Computed values

compound  symmetry  case  functional  result
SrZrN2  P4/nmm  lattice parameters set to SrTiN2 values  GW (G₀W₀@PBE)  calculated min. direct gap 1.912 eV
ScInN2  P4/nmm  +0.75% isotropic strain within the (001) plane  PBEsol on HSE06 bands with spin–orbit coupling  300 K electron mobility, perpendicular to the plane of strain 0.001 cm²/(V s); μh,⊥ (⊥ to strained plane, T = 300 K) 37.19 cm²/(V s)
TlHgInCl6  P312  -  PBEsol  volume per atom 30 Å3/atom
Cd5MgS4Se2  Pmm2  -  WC  harmonic mean of the directional hole effective masses 0.306 m_0
TiZr3SSe7  P3m1  +1% biaxial strain in the (0001) plane, other dimensions held  r2SCAN+D3(BJ)  E_strain 2.180 meV atom⁻¹; half-trace of the in-plane stress tensor (compression negative) 1.417 GPa
AlNbO4  Pnc2  +2.4% strain applied along the [100] axis  r2SCAN  volume per atom 10 Å3/atom
Al5N2P2As  R3m  -  HSE06  E_form -0.6 eV atom⁻¹
Hf3TiP4  P3m1  -  r2SCAN+SOC  E_form -1.4 eV atom⁻¹
LaNi2Si2  I4/mmm  -  CHGNet 0.3.0 (machine-learned potential)  lowest zone-center optical phonon frequency (negative if imaginary) 62.00 cm^-1
AgTlGeSe4  I-4  lattice parameters set to AgInGeSe4 values  PBEsol0  calculated band-gap energy 1.7 eV
Ca2SnF8  C2/m  lattice parameters set to Sr2SnF8 values  HSE06  average nearest-neighbor distance ⟨dNN⟩ 2.078 Å; avg. NN distance at the Ca site (8 neighbors) 2.538 Å
AgNiP  P4/nmm  -  OFR2  E_form -0.1 eV atom⁻¹